{"compound": "Ag2 Ga7 Pd2", "space_group": "C2/m", "method": "r²SCAN", "perceptual lightness L*": 87, "color coordinate a*": 0.00, "b*": 1, "CIELAB chroma C*": 1}
{"compound": "TiMnPt2", "space_group": "P4/mmm", "method": "r²SCAN", "perceptual lightness L*": 83, "color coordinate a*": -2, "b*": 3, "CIELAB chroma C*": 3}
{"compound": "Os2 Ti5", "space_group": "R3̄m", "method": "r²SCAN", "perceptual lightness L*": 79, "color coordinate a*": -2, "b*": -2, "CIELAB chroma C*": 3}
{"compound": "Ag1 Ba1 N1", "space_group": "C2/m", "method": "r2SCAN+rVV10", "perceptual lightness L*": 73, "color coordinate a*": -4, "b*": 2, "CIELAB chroma C*": 5}